Simulation summary

[PBEsol on r2SCAN geometries] Ru (ruthenium metal) (P6_3/mmc, no. 194), tantalum on a ruthenium site at an I1-type (0001) stacking fault (remark: not checked against measurements): segregation energy at the site closest to the fault plane (negative = bound) = -0.197 eV
[PBEsol on rescaled r2SCAN geometries (VASP)] SiC (silicon carbide) (P6_3mc, no. 186), one P atom replacing C at a (6,2) stacking fault (double Shockley type) on the (0001) plane, polytype 4H, Zhdanov numbers along the outward normal of the Si face, net charge +1 (remark: not checked against measurements; uncertain by about 0.01 eV from the potential step across the fault): energy change on moving the guest from a bulk cubic site on its lower-energy side of the polar fault to the site nearest the fault plane (negative if bound) = 0.176 eV, energy change on moving the guest from a bulk cubic site on its lower-energy side of the polar fault to the lowest-energy site near the fault (negative if bound) = 0.016 eV